Ba2Bi [I4/mmm], at the r2SCAN equilibrium geometry | r2SCAN with spin–orbit coupling + Boltzmann transport with a constant mean free path (remark: not checked against measurements; without dispersion, so weakly bound layers or chains may lie too far apart) | relative resistivity change in a transverse magnetic field (orbital effect, averaged over three axes, B times mean free path of 100 T nm): 5.2 % | relative resistivity change in a transverse magnetic field (orbital effect, averaged over three axes, B times mean free path of 1000 T nm): 120 % | longitudinal Lorentz-force magnetoresistance Δρ/ρ0 (three-axis mean, B × mean free path = 100 T nm): 3.0 % | longitudinal Lorentz-force magnetoresistance Δρ/ρ0 (three-axis mean, B × mean free path = 1000 T nm): 33 %
hafnium zirconate (HfZrO4) [P21], substitutional tungsten impurity at the zirconium site, chemically ordered alloy | HSE06 hybrid DFT | free-to-bound emission linewidth at 300 K (hole capture in charge state +1): 0.67 eV
reaction CH2C(CH)N* + O* → CHC(CH)N* + OH* on the Mo(111) surface | r2SCAN+rVV10//rev-vdW-DF2 (remark: not checked against measurements) | ΔEr (each adsorbed species calculated separately): 0.38 eV
surface decomposition of SiBrCl2* to SiCl2* + Br* on the Si termination of TaSi2(10-12) | harmonic transition-state theory on RPBE//rev-vdW-DF2 | log₁₀ of the forward rate constant kf (s⁻¹) at 200 °C: 10.8 | log₁₀ of the forward rate constant kf (s⁻¹) at 300 °C: 11.1 | log₁₀ of the forward rate constant kf (s⁻¹) at 400 °C: 11.3 | common logarithm of the rate constant of the back reaction in s⁻¹ per site, at 300 °C and unit coverages: 8.2
a-InGaZnO4, Ga atom (with a share of the trapped electrons; neighbours O at 1.94, 1.95 and 1.97 Å; nearest metal Zn at 2.44 Å; 1.47 Å from the defect) at an O vacancy holding one H (charge -1; as H on metal; the missing O was bonded to 3 In and 1 Ga; nearest metals Ga at 1.5 Å, Zn at 1.9 Å, Ga at 2.2 Å, Zn at 3.2 Å and Ga at 3.3 Å) | LAK ΔSCF on r2SCAN geometries (remark: not checked against measurements; a learned potential made the glass; metals trap two of the electrons, and in HSE06 such forms are almost never as stable as charge +1; without the cell's charged background, about 0.2 eV higher per unit of positive charge) | Ga 2p core-level binding energy shift relative to the Ga average in the defect-free film: -0.26 eV
the gas-phase dissociative ionization e⁻ + WF5(NEtMe) → WF5⁺ + NEtMe + 2 e⁻ | r2SCAN-D4//ωB97X-D3(BJ) (remark: not checked against measurements) | 0 K thermochemical threshold energy: 11.95 eV
a-InGaZnO (In:Ga:Zn = 10:1:1), In atom (bonded to 6 O at 2.09 to 2.42 Å), quenched, defect-free, sample ID 1 | r2SCAN meta-GGA (remark: such values missed their lab check, which had only other elements; a learned potential made the glass) | C_Q (e²qQ/h) of ¹¹⁵In: 115 MHz | η (EFG): 0.60
gaseous LiI, name: lithium iodide | ωB97M-V//ωB97X-D3(BJ) | proportion of Li 2s character in the extra electron's orbital in the optimised anion structure: 76 % | contribution from outside the free atoms' occupied shells to the extra electron's orbital in the optimised anion: 18 % | excess-electron orbital RMS radius (optimised anion): 3.3 Å
polar orthorhombic (Pca21) HfO2 with La on 6.25% of the cation sites and F on 3.12% of the anion sites, stress-free, one quasi-random Hf30La2O62F2 cell, single domain, axis 1 the long one and 3 along the polarization as counted from fluorite | DFT (PBEsol) (remark: not checked against measurements) | d33 piezoelectric coefficient: -2.2 pm/V | d31 piezoelectric coefficient: -3.4 pm/V | d32 piezoelectric coefficient: -1.2 pm/V | d15 piezoelectric coefficient: -3.1 pm/V | d24 piezoelectric coefficient: 8.6 pm/V | clamped-film piezoelectric coefficient d33,f along c: -3.71 pm/V
gas-phase reaction SiF4(py) → SiF4 + pyridine, py: pyridine | PBE0-D3(BJ) | Si-L bond length in the reactant (L = leaving ligand, bound through N): 2.096 Å | cumulative Wiberg-Mayer bond order of the leaving ligand to the remaining fragment: 0.37 | relaxed force constant of the bond that breaks: 59 N/m | Bader charge of the leaving ligand in the reactant: 0.09 e | electronic dissociation energy with fragments kept at their geometries in the reactant: 145 kJ/mol
O-site N dopant in amorphous InGaZnO (In/Ga/Zn = 1/1/4), charge -1, as a nitride ion, with N bonded to Ga at 1.83 Å, Zn at 1.85 Å, Zn at 1.90 Å | r2SCAN meta-GGA (remark: a learned potential made the glass; in a larger cell the conduction band may take its electrons) | highest local vibrational mode frequency of the defect (harmonic, frozen host): 739 cm^-1 | net atomic charge of that N from Bader analysis: -1.53 e
cleavage of the Si–O bond by HF in water for the SiF3-OSi(OH)3 cluster model of SiO2, 1 M etchant, 3 more waters treated explicitly, associative channel | DLPNO-CCSD(T)/CBS//B3LYP-D4 plus ωB97M-V/SMD solvation (remark: this method missed its lab check) | Gibbs free energy of the fourth transition state (Si-O bond cleavage) relative to the separated reactants at 25 °C: 24.2 kJ/mol | ΔG(separated reactants → product complex) at 25 °C: 16.6 kJ/mol
CH2C(O)CHCCHC(ads) on Ru(0001) | r2SCAN+rVV10//rev-vdW-DF2 (remark: the same calculation in rev-vdW-DF2 missed its lab check) | formation energy relative to CH4(g), H2O(g) and H2(g): 5.75 eV
cobalt metal (Co) [Fm-3m] | r2SCAN on rescaled PBEsol geometries (remark: not checked against measurements) | bulk ballistic G/A along [1-10] (T = 300 K): 1.30 ×10¹⁵ S/m²
amorphous ternary In-Ga-O oxide, In:Ga = 1:2 by atom count | HSE06 hybrid DFT (remark: a learned potential made the glass; not checked against measurements) | average electron effective mass: 0.270 m_e
interstitial H near the strained-Si0.5Ge0.5/Si(001) interface (pseudomorphic), 4.2 Å into Si0.5Ge0.5 from interface 1, Si coordination 2 (charge +1) and 1 (charge -1) | TASK (remark: one site in one model; the same calculation in HSE06 missed its lab check) | effective correlation energy U (negative for negative-U behavior), charge state 0: -0.32 eV
(10-12)-twin boundary in WC-prototype TaN | DFT (PBEsol) (remark: not checked against measurements) | grain boundary energy per unit area: 1.371 J m-2
4H-carborundum, Mo_i migration, path: the lowest for long-range travel within one plane, charge +1 | DFT (PBEsol) (remark: a rival form or path lies close; the supercell may bias an open shell's anisotropy; not checked against measurements) | strain derivative of the migration barrier for biaxial strain in the (001) plane (tensile positive): 18 meV/% | lowest (signed) strain coefficient of the migration energy among orientations, under uniaxial tension along [100]: -57 meV/% | highest change in migration barrier per unit tensile strain over all orientations, uniaxial stress along [100]: 57 meV/%
the gas-phase ion-pair formation e⁻ + WH2 → WH⁺ + H⁻ + e⁻ | ωB97M-V//ωB97X-D3(BJ) (remark: not checked against measurements) | 0 K thermochemical threshold energy: 10.07 eV
a-InGaZnO (In:Ga:Zn = 2:2:1), H atom (of a hydroxyl; nearest O at 0.970 and 2.11 Å; its O has Zn at 2.10 Å (which has 5 O), In at 2.23 Å (5 O), Ga at 2.30 Å (4 O)) at interstitial H (charge -1; as a hydroxyl; nearest metals Zn at 2.5 Å, Ga at 2.5 Å, In at 2.7 Å, Ga at 2.8 Å and Ga at 2.8 Å) | LAK on r2SCAN geometries (remark: such values missed their lab check, which had only other elements; a learned potential made the glass; metals trap two of the electrons, and in HSE06 such forms are almost never as stable as charge +1) | ²H quadrupolar coupling constant (C_Q): 0.285 MHz | η (EFG): 0.06
bixbyite diindium trioxide, substitutional bismuth impurity at the indium site, charge-state-specific ground-state geometry | DD-r2SCAN (remark: the supercell may bias an open shell's anisotropy; not checked against measurements) | (dE_f/dε_∥)_min over orientations, (001) biaxial strain, tension positive, q = +1, EF = E_VBM: -71 meV/% | largest (most positive) strain derivative of the formation energy among defect orientations, (001) biaxial tension, charge state +1, Fermi level at the valence band maximum: -68 meV/% | lowest slope of formation energy vs. tensile strain among defect orientations, uniaxial stress along [110], charge +1, Fermi level at the valence band maximum: -29 meV/% | max ∂E_form/∂ε for [110] uniaxial stress, tension positive, maximum taken over orientations, charge state q = +1, εF = VBM: -17 meV/%
the gas-phase dissociation MoCl4(NCMe)2⁻ → MoCl3(NCMe)2⁻ (as loosely held pieces) + Cl, NCMe: acetonitrile | ωB97M-V//ωB97X-D3(BJ) (remark: not checked against measurements) | D(0 K): 3.68 eV
O-deficient t-ZrO2 (P42/nmc) with 6.25% of O sites vacant and uncompensated, no applied stress or strain, modeled with a Zr32O60 cell | DFT-LDA (remark: the same calculation in r2SCAN+rVV10 missed its lab check; the gap is narrow, which makes responses unsure) | tr(ε^S)/3 (static, relative): 39.9 | minimum principal value of the static relative permittivity tensor at fixed strain: 21.2 | intermediate principal component of the static permittivity tensor (clamped): 49.0 | maximum principal static dielectric constant, strain-clamped: 49.5
gas-phase reaction Ta(GeH3)Cl4 → TaCl4 + GeH3 | a collision-limit estimate on PBE0-D3(BJ) (remark: not checked against measurements) | common logarithm of an upper bound on the high-pressure-limit rate constant in s⁻¹ at 200 °C: -1.4 | common logarithm of an upper bound on the high-pressure-limit rate constant in s⁻¹ at 300 °C: 1.9 | common logarithm of an upper bound on the high-pressure-limit rate constant in s⁻¹ at 400 °C: 4.2